Task: estimate the r²SCAN result for Sc5As3 (space group P6_3/mcm, no. 193).
Answer: dNN(Sc–As) 2.68 Å and minimum Sc–Sc interatomic distance 2.84 Å

Q: What does r²SCAN give for Pd5Cu2 (space group C2/c)?
A: The average volume of palladium atoms by Bader partitioning is 15.2 Å³ and the average volume of copper atoms by Bader partitioning is 11.2 Å³.

Task: estimate the r²SCAN result for LaScPd5Si2 (space group P4/mmm, no. 123).
Answer: mean atomic volume 17 Å³/atom

Task: estimate the r²SCAN result for 193Ir Mössbauer spectroscopy of Sc6RhIr5 (space group Cmmm, no. 65).
Answer: average Mössbauer isomer shift (IS) referenced to iridium metal 1.15 mm/s

Q: What does r²SCAN give for Ca3Hf2ZrAs6 (space group C2/m, no. 12)?
A: The imaginary part of the dielectric constant due to interband transitions at 3 eV is 6.4 and the imaginary part of the dielectric constant due to interband transitions at 5 eV is 11.

Task: estimate the r²SCAN result for MnNiRhPt (space group Pmmm, no. 47).
Answer: resistivity–mean free path product along the worst axis 12.1 ×10⁻¹⁶ Ω m² and degree of transport spin polarisation -4 %

Q: What does r²SCAN give for Pt3In2Si (space group Cmcm, no. 63)?
A: The average volume of platinum atoms by Bader partitioning is 21.7 Å³, the average volume of indium atoms by Bader partitioning is 17.2 Å³ and the average volume of silicon atoms by Bader partitioning is 10.3 Å³.

Q: What does r²SCAN give for TiRh4Zn3 (space group I4/mmm, no. 139)?
A: The C11 is 327 GPa, the C12 is 122 GPa, the C13 is 162 GPa, the C33 is 285 GPa, the C44 is 95.6 GPa and the C66 is 65.3 GPa.